Hf5Zn [Cmmm, no. 65] by PET-OMat-S (machine-learned potential) (remark: without LO-TO splitting) → ω_max(Γ) 145 1/cm
CaRhP [I41md, no. 109] by PBEsol → C33 209.9 GPa, C44 36.67 GPa, ν_VRH 0.340, polycrystalline longitudinal sound velocity 5.623 km/s, polycrystalline shear wave velocity 2.769 km/s, Debye temperature from elastic constants 348.9 K
Ga2Ge2O7 (010) [C2/m, no. 12], film thickness 4.3 Å by PBEsol → surface energy γ 1.2 J/m²
LaYCo4 [Pmmm, no. 47] by TASK → density of states N(E) averaged over approximately EF ± 0.4 eV 0.612 states/eV per atom, spin polarization P close to the Fermi level -33.00 %, maximum local spin moment 1.559 Bohr magnetons
PtZn2Al [P63/mmc, no. 194], neutral V_Al, 32 atoms per supercell, pure elements as reference by PET-MAD-S 1.6 (machine-learned potential) → defect formation enthalpy ΔHf 1.7 eV
Nb2VWC3 [R3m, no. 160] by r2SCAN+SOC → density of states N(E) averaged over approximately EF ± 0.4 eV 0.389 states/eV per atom
Hf3S2Se3Te [Cm], neutral Te interstitial, 27-atom cell, from the pure elements by r2SCAN+D3(BJ) → defect formation enthalpy ΔHf 2.6 eV
Pb3SeTe2 (010) [C2/c, no. 15], film thickness 13.4 Å by LDA → E_vac − E_VBM 5.0 eV
Ba3Sr [C2/m, no. 12] by r2SCAN+D3(BJ)+SOC → density of states N(E) averaged over approximately EF ± 0.2 eV 1.611 states/eV per atom
RbC (010) [Pnma, no. 62], film thickness 4.7 Å by PBEsol → surface energy γ 0.2 J/m²
Pd13Al9 [P-3m1, no. 164], Pt_Pd (site 1 of 4), 1 in every 26 substituted by r²SCAN → substitutional energy -0.1 eV
ScMoB2 (010) [Amm2, no. 38], film thickness 9.7 Å by MVS → density of states N(E) averaged over approximately EF ± 0.2 eV 0.567 states/eV per atom
SbSeCl [R-3m, no. 166], isolated sheet, 5 monolayers by HSE06+D3 (remark: doubtful) → CBM depth below vacuum 5.3 eV
NbIr4Al5 (101) [P4/mmm, no. 123], film thickness 8.7 Å by r²SCAN → density of states N(E) averaged over approximately EF ± 0.2 eV 0.392 states/eV per atom
TlPdF3 [Pm-3m, no. 221], neutral V_Tl, 40 atoms/cell by r2SCAN+SOC → density of states N(E) averaged over approximately EF ± 0.4 eV 0.273 states/eV per atom
MgCd2HgTe4 [P3m1, no. 156] by PBEsol → Debye temperature from elastic constants 153.4 K
Ta3Si5C8 [Pm, no. 6], Sb_Si (site 4 of 5), 1 in every 10 substituted by HSE06 → substitutional energy 1.9 eV
Na2ThAg2Se4 (001) [C2/m, no. 12], film thickness 6.9 Å by vdW-DF2 → E_vac − E_VBM 4.2 eV
Y10Sn3As3 [P-62m, no. 189], neutral As_Sn, 32 atoms/cell by SOGGA11 → density of states N(E) averaged over approximately EF ± 0.4 eV 0.741 states/eV per atom
Mg3CdZnS3Se2 [Cm, no. 8] by HSE06 → mean interatomic distance between cadmium and its 4 nearest neighbouring atoms 2.570 Å, mean interatomic distance between magnesium and its 4 nearest neighbouring atoms 2.507 Å
Cu2SnCl6 [R3, no. 146], isolated sheet, 1-layer slab by HISS → calculated Eg 3.2 eV
Sc3Ir3Ge2Si [P31m, no. 157], neutral V_Ge, 27 atoms/cell by r²SCAN → density of states N(E) averaged over approximately EF ± 0.4 eV 0.436 states/eV per atom
La4PSe3 [I4/mmm, no. 139] by HSE12s → calculated Eg 0.0 eV
TaNbMo2P4 [P3m1, no. 156], neutral Nb_i, 48 atoms/cell by MS0 (remark: doubtful: a label or description may not fit the structure that was computed) → density of states N(E) averaged over approximately EF ± 0.4 eV 0.424 states/eV per atom